{"formula": "Pd6Yb2Si", "sg": "R-3m, rhombohedral", "xc": "LDA", "computed band gap [eV]": 0.0}
{"formula": "BaSrSiO4", "sg": "P212121", "xc": "HSE06", "computed band gap [eV]": 6.6}
{"formula": "InZnSbTe", "sg": "Pmn21, orthorhombic", "xc": "HSE06", "computed band gap [eV]": 1.1}
{"formula": "Ca3P2O8", "sg": "P21/c, monoclinic", "xc": "DD-r2SCANH", "computed band gap [eV]": 9.1}